Calculated properties

1. gas-phase dissociation SiMe2(NH2)2 → SiMe2(NH2) + NH2: ωB97M-V//ωB97X-D3(BJ) (remark: not checked against measurements) bond dissociation energy D_0 4.75 eV